Calculations on Mo(OH)F4 on Mo(110) with rev-vdW-DF2 yield a net Bader charge on the adsorbate of -1.60 e, a work function change on adsorption (one adsorbate per 1.12 nm²) of 0.24 eV and a highest harmonic wavenumber of the adsorbate of 3522 cm-1.

With r2SCAN+rVV10, we obtain for Zr(NEtMe)4 adsorbed on Ru(0001), with a full layer of H in fcc hollows (adsorbed as the whole molecule, 0.63 per square nanometre) a net Bader charge on the adsorbate of 0.15 e and a work function change on adsorption of -0.70 eV.